Computed values

r2SCAN meta-GGA run on amorphous InGaZnO4, O atom (bonded to 2 In and 2 Ga at 1.82 to 2.61 Å), defect-free, quenched sample 7 (remark: such values missed their lab check; a learned potential made the glass) finished: quadrupole coupling C_Q of ¹⁷O = 3.33 MHz, field-gradient asymmetry η = 0.27